Simulation summary

Compound, Symmetry, Method, Result
Tl5Br4F, No. 139, r2SCAN+rVV10, m_e* (∥ ab) 0.97 mₑ; c-axis electron effective mass 10 mₑ
Mg2Nb2MoO8, No. 15, DFT-HSE06, size of the largest magnetic moment inside any molybdenum atomic sphere 1.65 Bohr magnetons; size of the largest magnetic moment inside any niobium atomic sphere 0.23 Bohr magnetons
CaRuAs2, No. 129, DFT-r2SCAN, enthalpy of formation -0.77 eV per atom
Sr2CaPt2, No. 71, DFT-r2SCAN, principal component of the electric field gradient at the strontium site 2.30 ×10²¹ V/m²; asymmetry parameter η of the Sr EFG tensor 0.45; magnitude of C_Q(Sr) 17.0 MHz; highest nuclear quadrupole resonance frequency of strontium 2.78 MHz; principal component of the electric field gradient at the calcium site 6.06 ×10²¹ V/m²; asymmetry parameter η of the Ca EFG tensor 0.43
Y6C2ON2, C2/m, DFT-r2SCAN, principal component of the electric field gradient at the carbon site 0.47 ×10²¹ V/m²; asymmetry parameter η of the C EFG tensor 0.99; principal component of the electric field gradient at the oxygen site -1.26 ×10²¹ V/m²; asymmetry parameter η of the O EFG tensor 0.80; magnitude of C_Q(O) 0.781 MHz; highest nuclear quadrupole resonance frequency of oxygen 0.213 MHz
Na6P4O10·4H2O, P-1, DFT-r2SCAN, average Bader charge of Na 0.90 e; average Bader charge of H 0.62 e; average Bader charge of P 2.61 e; average Bader charge of O -1.49 e
Gd2CuSi3, No. 69, DFT-r2SCAN, average Bader volume of Gd 17.8 Å^3; average Bader volume of Cu 17.1 Å^3; average Bader volume of Si 20.5 Å^3
W2Ru5SiB2, No. 127, DFT-r2SCAN, W 5d projected DOS at the Fermi level (states/eV per W atom) 0.89; Ru 4d projected DOS at the Fermi level (states/eV per Ru atom) 0.32; Si 3p projected DOS at the Fermi level (states/eV per Si atom) 0.027; B 2p projected DOS at the Fermi level (states/eV per B atom) 0.045